First-principles data

According to r2SCAN+rVV10, the band of the symmetric Hf-O stretch of OH bonded to two Hf (2 modes per cell) at the reacting site after the step O-H* + HfCl4 → O-HfCl3* + HCl on amorphous HfO2 with 6.7 OH per nm² (1.2 nm² cell) (remark: such values missed their lab check in r2SCAN+rVV10; one small patch, and a learned potential made the glass; the product may have lower forms; less sure, as it couples to atoms that were held) has an intensity-weighted ⟨ν̃_harm⟩ of 458 cm-1 and a harmonic frequency with H replaced by D of 453 cm-1.
At the DFT (PBEsol) level, the band of the antisymmetric C-H stretch of CH3 bonded to Si (6 modes per cell) at the reacting site before the step O-SiMe3* + ZnEt2 → O-ZnEt* + SiMe3Et (earlier: SiMe3(NMe2) binds at O-H and loses NMe2 as HNMe2) on α-cristobalite SiO₂(101) surface with 4.9 single silanol groups per nm² (cell covering 1.6 square nanometres) (remark: such values missed their lab check in r2SCAN+rVV10) shows an intensity-weighted ⟨ν̃_harm⟩ of 3036 cm-1.
According to PBEsol at r2SCAN's lattice, the vacancy–hydrogen complex (V_As–Hᵢ) in cubic boron arsenide (charge +1, C3v symmetry, local vibrational mode: the 2nd highest of 3 found about its light atoms, a bend or wag of H across its bond to B, 2-fold degenerate) has a harmonic frequency calculated in the 64-atom host supercell with one k-point of 801 cm-1.
According to r2SCAN meta-GGA, the magnesium–lithium complex (Mg_Zn–Liᵢ) in zincite (zinc oxide) (charge +1, Cs symmetry, local vibrational mode: the 5th highest of 5, in a phonon gap) (remark: its lab check passed, but had no case like this) has a harmonic vibrational frequency of 298 cm-1, a vibrational frequency in the harmonic approximation with lithium-6 rather than lithium-7 in the defect centre of 299 cm-1, a harmonic wavenumber ν̃ of the ²⁶Mg-labelled defect (²⁶Mg replacing ²⁴Mg) of 294 cm-1 and a harmonic frequency ω with an O atom 1.92 Å away from the defect's Li labeled as ¹⁸O instead of ¹⁶O of 295 cm-1.
At the rev-vdW-DF2 level, the band of the antisymmetric stretch of H bonded to Ge and Si (one mode per cell) at the reacting site after the step Ge2H6(g) → Ge2H5* + H* (at the two atoms of one dimer (bare Si and bare Ge)) on clean Si(001)-(2×1) surface (cell covering 2.4 square nanometres) (remark: the product may have lower forms) shows a harmonic frequency of 1597 cm-1.
According to r2SCAN+rVV10, the band of the skeletal bend at C bonded to two C, O and Ru (mixed with the skeletal bend at C bonded to two C and O; the 3rd highest in wavenumber of 4 such; one mode per cell) at the reacting site after the step Cu(acac)2 → Cu(acac)* + acac* on pristine Ru(0001) slab (cell covering 1.0 square nanometres) (remark: such values missed their lab check in r2SCAN+rVV10; the product may have lower forms) has a harmonic frequency of 430 cm-1 and a harmonic frequency with H replaced by D of 402 cm-1.
According to RPBE at r2SCAN's lattice, the iron–phosphorus complex (Fe_Ga–P_N) in hexagonal gallium nitride (charge 0, C3v symmetry, local vibrational mode: the 2nd highest of 2, mainly a stretch of Fe-P, in a phonon gap) (remark: its lab check passed, but had no case like this) has a harmonic vibrational frequency of 437 cm-1.
According to DFT (PBEsol), O on S's site next to P on S's site in 2H-MoS2 in P63/mmc (2H polytype, at the measured lattice, charge -1, C3v symmetry, local vibrational mode: the highest of 3) has a harmonic vibrational frequency of 539 cm-1.
According to DFT (PBEsol), the band of the rock of NH2 bonded to Si (the lower in wavenumber of 2 such; 2 modes per cell) at the reacting site after the step Ru(dmbd)(CO)3 → Ru(dmbd)(CO)2* + CO (dmbd = 2,3-dimethylbutadiene) on β-Si₃N₄(0001) with NH₂ and NH coverages of 6.0 and 6.0 nm⁻² (cell covering 1.5 square nanometres) (remark: such values missed their lab check in r2SCAN+rVV10; the product may have lower forms) has an intensity-weighted ⟨ν̃_harm⟩ of 838 cm-1.
According to RPBE at r2SCAN's lattice, the arsenic–beryllium complex (As_Ga–Be_Ga) in ZB gallium arsenide (charge +1, Cs symmetry, local vibrational mode: the highest of 3) has a harmonic frequency calculated in the 64-atom host supercell with one k-point of 537 cm-1.
According to r2SCAN+rVV10, the band of the C-H stretch of CH3 bonded to N (the lower in wavenumber of 2 such; one mode per cell) at the reacting site after the step Hf(NEtMe)4 → Hf(NEtMe)3* + NEtMe* on p(2×2) buckled-dimer reconstruction of clean Ge(100) (cell covering 1.3 square nanometres) (remark: the product may have lower forms) has a harmonic frequency of 2897 cm-1, an anharmonic vibrational frequency in the Morse approximation of 2760 cm-1 and a harmonic frequency with H replaced by D of 2086 cm-1.
At the r2SCAN+rVV10 level, a loss peak (mostly the O-H stretch of hydrogen-bonded OH bonded to two Al) in the infrared difference spectrum (after less before, reacting groups only, field normal to the surface, 20 cm-1 line width) of the step O-SiMe3* + Al2Me6 → O-Al2Me5* + SiMe4 (earlier: SiMe3(NMe2) binds at O-H and loses NMe2 as HNMe2) on (0001)-oriented α-Al₂O₃ with a hydroxylated surface (15.3 bridging OH sites/nm²) (cell covering 1.4 square nanometres) (remark: such values missed their lab check in r2SCAN+rVV10; the product may have lower forms) shows a harmonic frequency of 3861 cm-1.
At the RPBE at r2SCAN's lattice level, the phosphorus–vacancy complex (P_Te–V_Te) in zinc-blende cadmium telluride (charge +1, Cs symmetry, local vibrational mode: the 3rd highest of 4 found about its light atoms, mainly a stretch of Cd-P) shows a harmonic frequency calculated in the 64-atom host supercell with one k-point of 279 cm-1.
At the DFT (PBEsol) level, the band of the In-O stretch of OH bonded to Al and In (mixed with the bend of OH bonded to Al and In; the higher in wavenumber of 2 such; one mode per cell) at the reacting site before the step O-H* + O-AlMe2* → (O)2AlMe* + CH4 (earlier: AlMe3 monomer binds at O-H and loses Me as CH4) on amorphous InGaZnO4 with 6.9 OH per nm² (1.2 nm² cell) (remark: such values missed their lab check in r2SCAN+rVV10; one small patch, and a learned potential made the glass) shows a harmonic frequency of 396 cm-1.
According to rev-vdW-DF2, the band of the S-H stretch of weakly hydrogen-bonded SH bonded to three Zn (one mode per cell) at the reacting site before the step S-H* + HfCl4 → S-HfCl3* + HCl on H₂S-covered zinc-blende ZnS(110) (one molecule per topmost Zn, degree of dissociation into SH and H equal to 1/3) (cell covering 1.2 square nanometres) has a harmonic frequency of 2442 cm-1.
At the PBEsol at r2SCAN's lattice level, the aluminum–silicon complex (Al_Hf–Si_Hf) in ordered Hf₀.₅Zr₀.₅O₂ in Pc (polar orthorhombic phase, Hf and Zr in alternate (001) planes, charge -1, C1 symmetry, local vibrational mode: the highest of 3) (remark: its lab check passed, but had no case like this) shows a harmonic vibrational frequency of 883 cm-1.
At the r2SCAN meta-GGA level, P on Si's site next to Ti on Hf's site in HfSiO4 in I41/amd (charge 0, C2v symmetry, local vibrational mode: the highest of 2) (remark: its lab check passed, but had no case like this; may lie within the host's longitudinal optical band) shows a harmonic vibrational frequency of 1137 cm-1.
According to rev-vdW-DF2, the band of the skeletal bend at CH bonded to two C and two Mo (the lower in wavenumber of 2 such; 2 modes per cell) at the reacting site before the step C5H5* + H* → CpH (earlier: CpH dissociates at a bond to H) on pristine Mo(110) slab (cell covering 1.1 square nanometres) (remark: such values missed their lab check in r2SCAN+rVV10) has an intensity-weighted ⟨ν̃_harm⟩ of 547 cm-1.
According to RPBE at r2SCAN's lattice, the beryllium–oxygen complex (Be_In–O_P) in zinc-blende indium phosphide (charge +2, Cs symmetry, local vibrational mode: the 3rd highest of 8 found about its light atoms, an asymmetric P-Be-P stretch) has a harmonic frequency calculated in the 64-atom host supercell with one k-point of 599 cm-1.
At the HSE06 at r2SCAN's lattice level, the cadmium–nitrogen complex (Cd_Ga–N_P) in zinc-blende gallium phosphide (charge -1, C3v symmetry, local vibrational mode: the 2nd highest of 2) shows a harmonic frequency calculated in the 64-atom host supercell with one k-point of 452 cm-1.
At the HSE06 at r2SCAN's lattice level, Ca on Al's site next to interstitial H in wurtzite AlN in P63mc (charge +1, C1 symmetry, local vibrational mode: the 2nd highest of 3, a bend or wag of H across its bond to N) shows a harmonic vibrational frequency of 1065 cm-1.
According to HSE06 at r2SCAN's lattice, the chlorine–phosphorus complex (Cl_C–P_Si) in 4H-silicon carbide (4H polytype, charge 0, Cs symmetry, local vibrational mode: the 3rd highest of 3, mostly of atoms other than the defect's P, in a phonon gap) (remark: its lab check passed, but had no case like this) has a harmonic vibrational frequency of 675 cm-1.
At the RPBE at r2SCAN's lattice level, the beryllium–silicon complex (Be_Ga–Si_Ga) in monoclinic gallium oxide (charge 0, at a 4-fold site of Ga, C1 symmetry, local vibrational mode: the 3rd highest of 4) (remark: its lab check passed, but had no case like this; may lie within the host's longitudinal optical band) shows a harmonic vibrational frequency of 818 cm-1.
According to rev-vdW-DF2, the band of the Hf-Cl stretch of Cl bonded to Hf (mixed with the La-O stretch of O bonded to Hf and two La; one mode per cell) at the reacting site after the step HfCl4 → HfCl3* + Cl* on bare hexagonal La2O3(0001) (1.2 nm² cell) (remark: such values missed their lab check in r2SCAN+rVV10; other bonds also changed, which the equation doesn't show; the product may have lower forms) has a harmonic frequency of 358 cm-1.